DFT-PBEsol run on ordered Ba0.5Sr0.5O (P4/mmm), (110) face, slab thickness = 8.0 Å finished: IP = 3.0 eV
DFT (LDA) run on BiSbTe3, two-dimensional crystal finished: IP = 5.5 eV
PBE+D3(BJ) run on HfZrS4 (C2/m), sheet, 3 layers finished: IP = 6.3 eV
revTPSS run on NaTaN2 (R-3m), (11-20) surface, 9.3 Å film finished: IP = 3.8 eV
HSE06@PBE run on CsTlI2 (P-3m1), (10-10) surface, 18.0 Å film finished: IP = 6.1 eV
r²SCAN+D4 run on InSbSeTe2, two-dimensional crystal finished: IP = 5.6 eV
DFT-PBEsol run on SnSb2Te4 (R-3m), two-dimensional crystal, 1 monolayer finished: IP = 4.9 eV
PBE0@PBE run on ordered Ga0.25Al0.75N (P3m1), (11-20) face, slab thickness = 4.7 Å finished: IP = 6.7 eV